DFT results

## intermetallic Ta3NbRu3Co in #38
MS-PBEl results
remark: doubtful: the average over energy may be far from the value at the Fermi level itself, and can even change the other way
average DOS within approximately ±0.2 eV of the Fermi level: 0.839 states/eV per atom

## Ga2SbB2As5 in #44
PBEsol results
average DOS within approximately ±0.2 eV of the Fermi level: 0.119 states/eV per atom

## GaAl3AsSb3 in #156, (10-10) biaxial strain, ε = -1%
r²SCAN-L results
remark: doubtful: the k-mesh, or the interpolation on it, may be too coarse
average DOS within approximately ±0.2 eV of the Fermi level: 0.025 states/eV per atom

## Mn2B in I4/mcm, +3% uniaxial strain along [100]
BEEF-vdW results
average DOS within approximately ±0.2 eV of the Fermi level: 0.892 states/eV per atom
E_strain: 8.992 meV atom⁻¹
σ_uniaxial (tensile > 0): 10.81 GPa

## TiTa2NiSi4 in Pmm2, at 3 GPa
PBEsol results
average DOS within approximately ±0.2 eV of the Fermi level: 0.660 states/eV per atom

## lutetium nickel indium silicide Lu2Ni4InSi3 in #115, in the unit cell of La2Ni4InSi3
PBEsol results
average DOS within approximately ±0.2 eV of the Fermi level: 0.568 states/eV per atom

## niobium tin selenide Nb2SnSe6 in #12
rVV10 results
average DOS within approximately ±0.2 eV of the Fermi level: 0.498 states/eV per atom

## CdRhSi2 in P4/nmm, on the lattice of ZnRhSi2
PBEsol results
average DOS within approximately ±0.2 eV of the Fermi level: 0.272 states/eV per atom